{"compound": "dissociation of NbO(NH2)3 into Nb(NH2)3 and O in the gas phase", "method": "B2GP-PLYP-D3(BJ)//ωB97X-D3(BJ)", "remark": "not checked against measurements; a structure keeps a stray imaginary mode", "bond dissociation energy D_0 [eV]": 8.14}
{"compound": "AlN(0001) with 3/4 ML NH2 and 1/4 ML NH3 on the top-layer Al atoms", "system": "reaction N-H* + Mo(NMe2)4 → N-Mo(NMe2)3* + HNMe2 (Mo(NMe2)4 = tetrakis(dimethylamido)molybdenum), cell footprint 1.00 nm², gas pressure set to 10 Pa", "method": "transition-state theory on optB88-vdW//r2SCAN+rVV10", "remark": "r2SCAN+rVV10 missed its lab check on sticking probabilities; a lower path may exist; crowded by its periodic images; its electronic state is in doubt; the polar slab has an unscreened field", "activation energy for reaction out of the adsorbed state from the Arrhenius equation at 250 °C [eV]": 1.60, "log10[k(250 °C)/s⁻¹] for the adsorbed precursor state reacting": -6.4, "lg of the reactive collision probability at the surface at 250 °C": -16.7}
{"compound": "Si(001)-2×1 with adsorbed H on all spectator sites", "system": "band of the umbrella of GeH3 bonded to Ge (2 modes per cell) at the reacting site after the step Ge2H6(g) → GeH3* + GeH3* (at neighbouring atoms of two dimers in one row (bare Ge and bare Ge)), cell covering 2.4 square nanometres", "method": "PBEsol", "remark": "not checked against measurements; the product may have lower forms; rough, from few k-points", "infrared band strength per cell, summed over the two in-plane axes [km/mol]": 260}
{"compound": "OH-terminated amorphous HfO2 (6.7 OH nm⁻²)", "system": "reaction O-H* + Hf(NMe2)4 → O-Hf(NMe2)3* + HNMe2 (Hf(NMe2)4 = tetrakis(dimethylamido)hafnium) at a full inhibitor layer of pyrrole (bound by pyrrole + OH* → C4H4N* + H2O; 3.3 per nm²), cell footprint 1.19 nm²", "method": "r2SCAN+rVV10", "remark": "an unconfirmed saddle; one patch of a glass that a learned potential made", "Bader net atomic charge of the reacting O at the saddle point [e]": -1.34, "Bader net atomic charge of the reacting H at the saddle point [e]": 0.40, "Bader net atomic charge of the reacting Hf at the saddle point [e]": 2.42, "Bader net atomic charge of the reacting N at the saddle point [e]": -1.13}
{"compound": "polar orthorhombic (Pca21) HfO2 with Zr on 75% of the cation sites, with the dopants filling adjacent cation planes in turn, normal to the polar phase's c axis", "system": "stress-free, Zr24Hf8O64 cell", "method": "r2SCAN+rVV10", "remark": "not checked against measurements", "B_H [GPa]": 217, "Hill shear modulus, G_H [GPa]": 113}
{"compound": "OH-terminated amorphous Ta2O5 (4.7 OH nm⁻²)", "system": "reaction O-H* + HfCl4 → O-HfCl3* + HCl at a full inhibitor layer of trimethoxy(propyl)silane (bound by Si(nPr)(OMe)3 + H* → SiC5H13O2* + CH4O; 1.6 per nm²), cell footprint 1.27 nm²", "method": "r2SCAN+rVV10", "remark": "not checked against measurements; one patch of a glass that a learned potential made; the slab has a lower form", "TS energy relative to separated reactants [eV]": -0.77, "reaction barrier from the adsorbed state [eV]": 0.66, "ΔE_TS = E_TS(with inhibitor) − E_TS(without inhibitor), best site on each surface [eV]": 0.61, "final-state energy with products adsorbed, relative to reactants at infinite separation [eV]": -1.09, "net reaction energy with reactants and products at infinite separation [eV]": -0.73}
{"compound": "amorphous oxide of In and Zn in the atomic ratio 1:1", "system": "O atom (bonded to 3 In; 3.32 Å from the defect) at interstitial H (charge +1; as a hydroxyl; nearest metals In at 2.3 Å, Zn at 2.5 Å, In at 2.6 Å, In at 2.6 Å and In at 2.9 Å)", "method": "r²SCAN", "remark": "such values missed their lab check; a learned potential made the glass", "oxygen-17 quadrupolar coupling C_Q [MHz]": 4.86, "η (EFG)": 0.49}
{"compound": "atomic F adsorbed on Al-terminated RuAl(100) precovered with 9.3 Al per nm²", "system": "1.07 nm² of surface per periodic cell", "method": "r2SCAN+rVV10//rev-vdW-DF2", "remark": "the same calculation in rev-vdW-DF2 missed its lab check on clean surfaces", "chemisorption or physisorption energy (negative if bound) [eV]": -5.43, "coverage-induced change in adsorption energy from the clean surface (positive if weaker) [eV]": 0.29}
{"compound": "MgF2(110) slab", "system": "reaction Mg* + F* + SiBr4(g) → MgBr* + SiFBr3(g) at a top Mg atom (originally bonded to 5 F), simulation cell with a 1.58 nm² cross-section parallel to the surface", "method": "rev-vdW-DF2//r2SCAN+rVV10", "remark": "not checked against measurements; a state may be metastable", "energy of reaction for ligand uptake [eV]": 0.56}
{"compound": "the aqueous half-reaction [Ir(OH)2(H2O)4]²⁺ + e⁻ ⇌ [Ir(OH)2(H2O)4]⁺", "method": "PBE0-D3(BJ)/SMD//B3LYP-D4 with no outer waters and a literature proton hydration energy", "remark": "the same calculation in ωB97M-V/SMD missed its lab check; the method's mean absolute error on like measurements is 0.38 V", "standard electrode potential relative to the standard hydrogen electrode (SHE) [V]": 0.91}
{"compound": "reaction MoCp(CO)2(NO)* → Mo(cyclo[CCHCHCHCH])(CO)2(NO)* + H* on Mo(110) precovered with 1.1 (Cp) per nm²", "system": "1.75 nm² of surface per periodic cell", "method": "r2SCAN+rVV10//rev-vdW-DF2", "remark": "the same calculation in rev-vdW-DF2 missed its lab check on clean surfaces' barriers; the barrier may be too high, as the path starts above the reactants' lowest state; the clean surface's value is doubtful", "change in apparent activation energy relative to the clean surface, both measured from the gas phase [eV]": 0.09}
{"compound": "Co guest atoms at the symmetric (20-21)[1-210] tilt boundary of hcp Ru", "system": "substitutional at Ru site, 4.18 solute atoms/nm²", "method": "r²SCAN", "remark": "the functionals differ on the solute's moment", "Co solute magnetic moment [μB]": 1.65}
{"compound": "electron-induced loss of a singly charged chlorine cation from gas-phase ZnCl(NC4H8) leaving neutral Zn(NC4H8) and 2 free electrons", "system": "ligand: pyrrolidino", "method": "B2GP-PLYP-D3(BJ)//ωB97X-D3(BJ)", "remark": "not checked against measurements", "thermodynamic threshold (T = 0 K) [eV]": 17.41}
{"compound": "gaseous OAc⁻", "system": "singlet, anion of: the neutral radical of the acetato ligand", "method": "ωB97X-D3(BJ)", "vibrational zero-point energy [eV]": 1.322, "min. harmonic vib. freq. [1/cm]": 51, "highest vibrational frequency in the harmonic approximation [1/cm]": 3126}
{"compound": "amorphous In-Ga oxide (In:Ga = 2:1)", "system": "In atom (with a share of the trapped electrons; neighbours O at 2.07, 2.13, 2.17 and 2.34 Å; nearest metal Ga at 2.88 Å; 1.51 Å from the defect) at an O vacancy (charge 0; the missing O was bonded to 2 In and 1 Ga; nearest metals In at 1.5 Å, In at 1.8 Å, Ga at 1.9 Å, Ga at 3.5 Å and In at 3.6 Å)", "method": "r²SCAN", "remark": "a learned potential made the glass", "s-electron gain inside the atomic sphere vs. the same atom with no defect": 0.11}
{"compound": "a Ge dangling bond (backed by three Ge) with added Cl near the interface of HfO2 on Ge(001)", "system": "0.6 Å into the Ge from interface 2, the lower (001) face of Ge against HfO2", "method": "r²SCAN", "remark": "one site in one model; the site was built around H, so may be tight; a lower structure may be missing; the passivant also bonds to other atoms; includes a wider rearrangement of the stack; not checked against measurements", "detachment energy of chlorine as a free atom, with the charge state staying at 0 [eV]": 3.75, "E_b vs. free Cl atom (E_F = E_V of Ge, positive if bound) [eV]": 3.51, "energy gained on binding a free chlorine atom when the Fermi level lies at germanium mid-gap [eV]": 3.38, "E_bind (isolated Cl atom reference, E_F = E_CBM(Ge), > 0 if bound) [eV]": 3.25}
{"compound": "Si(001)-(2×1) with all other surface sites capped by H", "system": "reaction SiCl4(g) → SiCl3* + Cl* (dissociative adsorption; SiCl3 goes to the Ge atom and Cl to the Si atom) at the two atoms of one dimer (bare Si and bare Ge), cell cross-section 2.36 nm² parallel to the surface", "method": "r2SCAN+rVV10", "ZPE correction to the activation barrier, relative to the adsorbed state [eV]": 0.00, "zero-point energy correction to the transition-state energy relative to the separated reactants [eV]": 0.01, "ZPE shift of the initial-state adsorption energy (before reaction) [eV]": 0.01, "zero-point energy correction to the reaction energy from the separated reactants to the product [eV]": 0.03}
{"compound": "gaseous ScCl", "system": "name: scandium monochloride", "method": "B2GP-PLYP-D3(BJ)//ωB97X-D3(BJ)", "remark": "not checked against measurements", "vertical detachment energy of the anion [eV]": 1.18}
{"compound": "6-cation-layer brookite TiO2(100) slab in vacuum", "system": "reference cell for hkl: 9.2 × 5.4 × 5.1 Å, adsorbate loading per face: 3 H2O per 28 Å²", "method": "HSE06 on r2SCAN+rVV10 geometries", "remark": "the same calculation in r2SCAN+rVV10 missed its lab check", "γ_surf (mean of both faces, relative to the crystal and free H2O at 0 K) [J m⁻²]": -0.41, "integral adsorption energy per H2O, starting from the uncovered film (negative for exothermic uptake) [eV]": -0.811}
{"compound": "Ta at the symmetric Σ11 (113)[1-10] tilt GB in face-centered cubic Cu", "system": "substitutional at Cu site, 3.14 solute atoms/nm²", "method": "LAK + Landauer transport", "remark": "the same calculation in r2SCAN missed its lab check on pure metals' clean boundaries; may not be converged", "solute contribution to the specific grain boundary resistance [fΩ m²]": 0.862, "specific resistance [fΩ m²]": 0.929, "mean reflection coefficient for electrons [%]": 51.2, "G/A (Landauer) [×10¹⁵ S/m²]": 0.5516}
{"compound": "amorphous SiO2 with 4.1 OH per nm²", "system": "etch step (*O)2Si(OH)2 + HCl(g) → (*O)2SiCl(OH) + H2O(g) (HCl replacing OH), at a site where one Si atom starts bonded to O at 1.60, O at 1.63, O at 1.64, O at 1.64 Å, 1.45 nm² cell", "method": "ωB97M-V//r2SCAN+rVV10", "remark": "not checked against measurements; one patch of a glass that a learned potential made; one site of one small amorphous model; the surface is metastable, as it has a lower form", "initial-state adsorption energy E_ads (negative values indicate binding) [eV]": -0.29, "reaction energy ΔE = E(separated products) − E(separated reactants) [eV]": 0.29, "reaction energy before product desorption, relative to the separated reactants [eV]": 0.17, "product desorption energy [eV]": 0.12}
{"compound": "amorphous multicomponent oxide with In, Ga and Zn cations in a mole ratio of 4:1:1", "system": "O atom (bonded to 3 In; to 3 In and 1 Zn without the defect; 3.46 Å from the defect) at interstitial H (charge -1; as H on metal; nearest metals In at 1.8 Å, In at 2.5 Å, In at 2.9 Å, Zn at 3.3 Å and Zn at 3.5 Å)", "method": "LAK on r2SCAN geometries", "remark": "such values missed their lab check; a learned potential made the glass; usually not the lowest form at this charge; includes a lasting rearrangement of the glass", "oxygen-17 quadrupolar coupling C_Q [MHz]": 4.33}
{"compound": "aqueous cleavage of the Si-O bond of Si(OH)3-OAl(OH)3⁻ (a cluster model of a silicate of Al) by acid hydrolysis with H3O⁺", "system": "1 M etchant, 3 more waters treated explicitly, associative channel", "method": "PBE0-D3(BJ)/SMD//B3LYP-D4", "remark": "this method missed its lab check; includes the metal's uptake of water; the metal may hold too few waters; forms with a further bridge, which can be much lower, were left out", "free energy of the pre-reaction complex with respect to the isolated reactants at 25 °C [kJ mol⁻¹]": -29.3, "ΔG of the first intermediate (adduct) vs. separated reactants at 25 °C [kJ mol⁻¹]": 46.0, "Gibbs free energy change from the isolated reactants to the second transition state (involving 2 H transfers) at 25 °C [kJ mol⁻¹]": 56.5, "Gibbs free energy of the second intermediate (adduct) relative to the separated reactants at 25 °C [kJ mol⁻¹]": 48.5, "G_rel of the product complex (25 °C, reference: infinitely separated reactants) [kJ mol⁻¹]": -2.5}
{"compound": "sinoite (disilicon dinitride oxide)", "system": "defect pair of a N antisite on the O site and H at an interstitial site, charge +1, spin 1/2, about Cs symmetry, nucleus: Si with 4 N at 1.70 to 1.78 Å, 1.78 Å from the atom with the most spin, mean of 2 alike", "method": "HSE06", "remark": "the isotropic part lacks core polarization", "²⁹Si principal hyperfine coupling constant (smallest in magnitude) [MHz]": 26.9, "intermediate-magnitude principal value of the ²⁹Si hyperfine tensor [MHz]": 28.0, "²⁹Si principal hyperfine coupling constant of largest magnitude [MHz]": 28.6}